Q: What does r2SCAN+rVV10//rev-vdW-DF2 give for adsorbed CH3C on the (111) surface of iridium (lateral cell area: 1.03 nm²)?
A: The mean formation energy per adsorbate (7.8 per nm², against CH4(g) and H2(g)) is 1.01 eV and the mean formation energy per adsorbate (9.7 per nm², against CH4(g) and H2(g)) is 1.36 eV.

Task: estimate the optB88-vdW//rev-vdW-DF2 result for Si-terminated C49-TiSi2(021) (lattice parameters a < c < b) covered with atomic chlorine (lateral cell area: 1.36 nm²) (remark: not checked against measurements).
Answer: mean formation energy per adsorbate (0.7 per nm², against Cl2(g)) -2.35 eV, mean formation energy per adsorbate (3.7 per nm², against Cl2(g)) -2.31 eV, mean formation energy per adsorbate (5.2 per nm², against Cl2(g)) -2.25 eV and mean formation energy per adsorbate (7.4 per nm², against Cl2(g)) -2.15 eV

Task: estimate the RPBE//rev-vdW-DF2 result for CN adlayer on the Ni/Si-terminated NiSi(111) surface (lateral cell area: 1.16 nm²) (remark: not checked against measurements).
Answer: mean formation energy per adsorbate (0.9 per nm², against CH4(g), NH3(g) and H2(g)) 2.80 eV, mean formation energy per adsorbate (3.5 per nm², against CH4(g), NH3(g) and H2(g)) 2.72 eV, mean formation energy per adsorbate (5.2 per nm², against CH4(g), NH3(g) and H2(g)) 2.81 eV, mean formation energy per adsorbate (6.0 per nm², against CH4(g), NH3(g) and H2(g)) 2.92 eV and mean formation energy per adsorbate (6.9 per nm², against CH4(g), NH3(g) and H2(g)) 3.01 eV

Q: What does optB88-vdW//rev-vdW-DF2 give for adsorbed OH on the (111) surface of platinum (lateral cell area: 1.29 nm²)?
A: The mean formation energy per adsorbate (0.8 per nm², against H2O(g) and H2(g)) is 0.63 eV, the mean formation energy per adsorbate (2.3 per nm², against H2O(g) and H2(g)) is 0.45 eV, the mean formation energy per adsorbate (9.3 per nm², against H2O(g) and H2(g)) is 0.42 eV, the mean formation energy per adsorbate (11.7 per nm², against H2O(g) and H2(g)) is 0.44 eV, the mean formation energy per adsorbate (14.8 per nm², against H2O(g) and H2(g)) is 0.46 eV and the mean formation energy per adsorbate (16.3 per nm², against H2O(g) and H2(g)) is 0.65 eV.

Task: estimate the optB88-vdW//rev-vdW-DF2 result for an adlayer of Me-amd on Al-terminated RuAl(100) (1.61 nm² cell, Me-amd: N,N'-dimethylacetamidinate) (remark: not checked against measurements).
Answer: mean formation energy per adsorbate (0.6 per nm², against CH4(g), NH3(g) and H2(g)) 1.89 eV, mean formation energy per adsorbate (1.2 per nm², against CH4(g), NH3(g) and H2(g)) 1.84 eV, mean formation energy per adsorbate (1.9 per nm², against CH4(g), NH3(g) and H2(g)) 1.84 eV, mean formation energy per adsorbate (2.5 per nm², against CH4(g), NH3(g) and H2(g)) 1.81 eV, mean formation energy per adsorbate (3.1 per nm², against CH4(g), NH3(g) and H2(g)) 1.92 eV and mean formation energy per adsorbate (3.7 per nm², against CH4(g), NH3(g) and H2(g)) 2.18 eV

Q: What does r2SCAN+rVV10//rev-vdW-DF2 give for an adlayer of CHC on Ru(0001) (1.02 nm² cell)?
A: The mean formation energy per adsorbate (7.9 per nm², against CH4(g) and H2(g)) is 2.81 eV.

Q: What does optB88-vdW//rev-vdW-DF2 give for an adlayer of RhCp on Si-terminated MnP-type RhSi(011) (axes b < a < c) (lateral cell area: 1.58 nm²) (remark: not checked against measurements; the surface itself rearranges; a forced packing, past saturation)?
A: The mean formation energy per adsorbate (5.1 per nm², against Rh(s), CH4(g) and H2(g)) is 5.56 eV.

Q: What does r2SCAN+rVV10//rev-vdW-DF2 give for an adlayer of atomic Cl on Co(0001) (0.85 nm² cell) (remark: not checked against measurements; its magnetic state may differ from rev-vdW-DF2's)?
A: The mean formation energy per adsorbate (14.1 per nm², against Cl2(g)) is -1.40 eV.

Q: What does r2SCAN+rVV10//rev-vdW-DF2 give for H adlayer on the Mo(321) surface (lateral cell area: 1.11 nm²)?
A: The mean formation energy per adsorbate (16.2 per nm², against H2(g)) is -0.76 eV, the mean formation energy per adsorbate (21.6 per nm², against H2(g)) is -0.62 eV and the mean formation energy per adsorbate (23.4 per nm², against H2(g)) is -0.55 eV.

Task: estimate the RPBE//rev-vdW-DF2 result for C/ε-TaN(10-11) (atomic adlayer, N-terminated substrate) (lateral cell area: 1.12 nm²) (remark: not checked against measurements; the surface itself rearranges; lies above a mixture of thinner and denser layers in rev-vdW-DF2).
Answer: mean formation energy per adsorbate (7.1 per nm², against CH4(g) and H2(g)) 3.06 eV

Q: What does optB88-vdW//rev-vdW-DF2 give for an adlayer of OH on Si/Ti-terminated Ti5Si3(0001) (1.44 nm² cell) (remark: not checked against measurements; the surface itself rearranges; its magnetic state may differ from rev-vdW-DF2's)?
A: The mean formation energy per adsorbate (8.3 per nm², against H2O(g) and H2(g)) is -1.42 eV and the mean formation energy per adsorbate (12.5 per nm², against H2O(g) and H2(g)) is -1.20 eV.

Q: What does RPBE//rev-vdW-DF2 give for adsorbed SiH3 on the (111) surface of nickel (lateral cell area: 0.85 nm²) (remark: not checked against measurements)?
A: The mean formation energy per adsorbate (1.2 per nm², against SiH4(g) and H2(g)) is -0.98 eV, the mean formation energy per adsorbate (2.4 per nm², against SiH4(g) and H2(g)) is -0.96 eV, the mean formation energy per adsorbate (3.5 per nm², against SiH4(g) and H2(g)) is -0.87 eV and the mean formation energy per adsorbate (4.7 per nm², against SiH4(g) and H2(g)) is -0.73 eV.

Q: What does rev-vdW-DF2 give for Al(CH3) adlayer on the Al/Rh-terminated RhAl(110) surface (lateral cell area: 1.01 nm²) (remark: not checked against measurements)?
A: The mean formation energy per adsorbate (8.9 per nm², against Al(s), CH4(g) and H2(g)) is -0.41 eV.

Q: What does RPBE//rev-vdW-DF2 give for H adlayer on the Rh(211) surface (lateral cell area: 1.07 nm²)?
A: The mean formation energy per adsorbate (20.6 per nm², against H2(g)) is -0.25 eV, the mean formation energy per adsorbate (22.5 per nm², against H2(g)) is -0.21 eV and the mean formation energy per adsorbate (23.4 per nm², against H2(g)) is -0.20 eV.

Task: estimate the optB88-vdW//rev-vdW-DF2 result for SiCl on Si-terminated t-WSi2(112) (lateral cell area: 1.24 nm²) (remark: not checked against measurements; the surface itself rearranges; may be far too high, as forms that rebuild the surface were set aside).
Answer: mean formation energy per adsorbate (4.8 per nm², against SiH4(g), HCl(g) and H2(g)) -1.24 eV

Task: estimate the RPBE//rev-vdW-DF2 result for CN-covered Al-terminated Al3Ti(110) (lateral cell area: 1.4 nm²) (remark: not checked against measurements; the surface itself rearranges; may be far too high, as forms that rebuild the surface were set aside).
Answer: mean formation energy per adsorbate (7.1 per nm², against CH4(g), NH3(g) and H2(g)) 2.71 eV and mean formation energy per adsorbate (8.6 per nm², against CH4(g), NH3(g) and H2(g)) 2.78 eV